First-principles data

* karelianite (vanadium sesquioxide), under +2.25% shear between [0001] and [11-20]: PBEsol+DMFT largest local d moment surviving at long times in the paramagnet 1.673 μ_B, max. instantaneous d moment 2.090 μ_B, mass enhancement m*/m 4.872
* monoclinic Hf3O18Y4Zr3 [Cm, No. 8]: DFT (PBEsol) electron effective mass m* 0.92 m₀